First-principles data

| Compound | Space group | System | Functional | Remark | Result |
|---|---|---|---|---|---|
| TlNO₃-III (011) | - | terminated by O over N and O, from the bulk band edges | r2SCAN | - | E_vac − E_CBM 3.4 eV |
| Nb₃Bi₇O₁₈ | P1 | Bi self-interstitial (Biᵢ), growth conditions giving the lowest defect formation energy | r2SCAN with HSE06 band edges | further charges may be stable | E_form at the VBM (q = +3) -3.97 eV; E_form at the VBM (q = +1) 1.54 eV |
| HgLiCsS₂ | Cmme | Hg-on-Cs antisite defect (Hg_Cs) | r2SCAN+rVV10 with HSE06 band edges | - | ε(+/-) − Ev 1.10 eV; Ec − ε(+/-) 2.39 eV |
| FeNi₂O₄ (110) | Fd-3m | terminated by half a layer of O over half a layer of Ni, half a layer of O and NiFeO₂ | r2SCAN | - | magnetic moment within the atomic spheres of the uppermost Ni atoms 1.39 μ_B; magnetic moment within the atomic spheres of the uppermost Fe atoms 3.33 μ_B |
| Mg2Si | Fm-3m | Mg and Si on each other's sites, charge: 0 | r2SCAN | - | formation energy of a close antisite pair 4.34 eV |
| rutile HfO₂ | P4₂/mnm | Tm dopant on a Hf site (Tm_Hf) | r2SCAN with HSE06 band edges | further charges may be stable | zero-phonon line for electron capture in charge state 0 5.06 eV; Franck–Condon relaxation energy on electron trapping by the 0 charge state 1.28 eV; average phonon energy for electron capture in charge state 0 48 meV; lower limit of the Huang-Rhys parameter for electron capture at q = 0 26.8; classical electron capture barrier ΔEb (initial charge 0) 2.81 eV; luminescence band maximum for radiative capture of an electron by the defect with charge 0 3.79 eV |
| AlGaAg₂S₄ | I-4 | N dopant on a S site (N_S) | DD-RSH-CAM | - | acceptor ionization energy (0/-) 1.09 eV; Ec − ε(0/-) 2.24 eV |
| V₄SrO₈ (001) | C2/m | terminated by half a layer of Sr over 4 O | r2SCAN | - | specific surface energy 0.7 J m⁻² |
| Au₅Rb₇O₂ (001) | Immm | terminated by Au over 2 Rb, from the bulk band edges | r2SCAN | - | E_vac − E_VBM 3.2 eV |
| AgLaCaTe₃ | P2₁/m | Ca vacancy (V_Ca) | r2SCAN+rVV10 with HSE06 band edges | - | number of unpaired spins in charge state -1 1; number of unpaired spins in charge state -2 0.00 |
| PdBaNaH₃ (10-10) | P6₃/mmc | terminated by BaPdH over 2 H | r2SCAN | - | theoretical band gap energy at the crystal face 1.50 eV |
| LaKSiS₄ | P2₁/m | S vacancy (V_S), Wyckoff position 4f (0.5, 0.0, 0.23) | DD-RSH-CAM | further charges may be stable; The perfect crystal gains by a distortion that a defect or a carrier set off in another calculation, so it is probably unstable at 0 K, and these numbers are for the undistorted form | ε(2+/0) − Ev 2.31 eV; Ec − ε(2+/0) 2.01 eV |